With r²SCAN, we obtain for Ag2MgSiSe4 [I-42m, tetragonal] a ΔH_f of -0.58 eV atom⁻¹.